Calculations on KRbBrI (P4/mmm, no. 123) with HSE06+D3(BJ) yield a calculated smallest direct gap of 5.120 eV.

With HSE06+D3(BJ), we obtain for a freestanding sheet of MgV<sub>2</sub>Cl<sub>6</sub> (magnesium vanadium chloride) (C2/m, no. 12) (2-layer stack) (remark: not the ground state; doubtful) a hole mass (harmonic mean over directions) of 4.730 m_e.